Computed values

crystal & space group & system & theory & remark & surface energy [J/m²] \\
\hline
CaCu$_{2}$Al & P6$_{3}$/mmc, no. 194 & (0001) face & r2SCAN meta-GGA & - & 0.93 \\
Sr$_{3}$Mg$_{2}$CdZn$_{3}$Sb$_{6}$ & P31m, no. 157 & (0001) face & r2SCAN meta-GGA & - & 0.38 \\
Ru$_{2}$VSi & P4/mmm, no. 123 & (111) face & r2SCAN meta-GGA & - & 2.42 \\
BaLa2Th(BO3)4 & P-1 & (011) surface & r2SCAN meta-GGA & - & 0.76 \\
barium metaniobate & Pbam, no. 55 & (110) face & r²SCAN+rVV10 & - & 1.10 \\
Zr$_{3}$Os$_{4}$Al & R-3m, no. 166 & (10-11) face & r2SCAN meta-GGA & - & 2.74 \\
CsSnBi & P6$_{3}$mc, no. 186 & (11-20) face & r2SCAN meta-GGA & - & 0.31 \\
WRe$_{2}$N & P3m1, no. 156 & (0001) face & r2SCAN meta-GGA & - & 2.07 \\
Ba$_{4}$ZnGa$_{12}$Sn$_{4}$P$_{6}$ & I-43m, no. 217 & (110) face & r2SCAN meta-GGA & - & 0.64 \\
Ag5In12Sn & I422 & (110) surface & r2SCAN meta-GGA & - & 0.48 \\
MgTaN$_{2}$ & I4$_{1}$/amd, no. 141 & (100) face & r2SCAN meta-GGA & - & 1.47 \\
HfAs$_{2}$S$_{2}$ & R-3m, no. 166 & (0001) face & r²SCAN+rVV10 & - & 0.16 \\
Rb$_{3}$Au$_{7}$ & Cmmm, no. 65 & (201) face & r2SCAN meta-GGA & - & 0.44 \\
W$_{2}$Mo$_{2}$C$_{3}$ & P6$_{3}$/mmc, no. 194 & (0001) face & DFT (PBEsol) & - & 2.73 \\
LaZnSb$_{2}$ & P2$_{1}$/c, no. 14 & (100) face & r²SCAN+rVV10 & perhaps lowered by a distortion & 0.72 \\
Hf$_{6}$Al$_{7}$ & R-3m, no. 166 & (10-11) face & r2SCAN meta-GGA & - & 1.94 \\
Na2TiF6 & R3 & (2-1-16) surface & r2SCAN meta-GGA & perhaps lowered by a distortion & 0.33 \\
CeHf3O8 & P-1 & (1-12) surface & r2SCAN meta-GGA & - & 1.15 \\
CoPN$_{2}$ & Fdd2, no. 43 & (101) face & r2SCAN meta-GGA & may be polar & 0.72 \\
Ba$_{3}$MgTe$_{2}$S$_{3}$ & P6$_{3}$/m, no. 176 & (31-40) face & r2SCAN meta-GGA & - & 0.33 \\
YBiO$_{4}$ & P2/c, no. 13 & (111) face & r2SCAN meta-GGA & - & 1.01 \\
Li3Cd & Pm-3m & (100) surface & r2SCAN meta-GGA & - & 0.58 \\
CdZn$_{3}$Sb$_{2}$Te$_{3}$ & P222$_{1}$, no. 17 & (011) face & r²SCAN+rVV10 & may be polar & 0.47 \\
HgCdTe2 & P213 & (100) surface & r2SCAN meta-GGA & - & 0.19 \\
AuAlTe$_{2}$ & I-42d, no. 122 & (102) face & r²SCAN+rVV10 & - & 0.36 \\
AcPtSb & P63/mmc & (10-13) surface & r2SCAN meta-GGA & - & 0.94 \\
BeHfN$_{2}$ & P3m1, no. 156 & (01-13) face & r2SCAN meta-GGA & may be polar & 1.79 \\
Li7Cu3AlGe4 & P-43m & (111) surface, another cut & r²SCAN+rVV10 & - & 1.06 \\
LiAgSe$_{2}$ & P2$_{1}$/c, no. 14 & (011) face & r²SCAN+rVV10 & may be polar & 0.42 \\
Ag2Be9S10 & P-4m2 & (100) surface & r2SCAN meta-GGA & may be polar & 0.69 \\
Ti$_{2}$Tc$_{2}$C$_{3}$ & C2/m, no. 12 & (001) face & r2SCAN meta-GGA & perhaps lowered by a distortion & 2.27 \\
Zn$_{5}$(CN$_{2}$)$_{4}$(OH)F & Imm2, no. 44 & (010) face & r²SCAN+rVV10 & - & 0.63 \\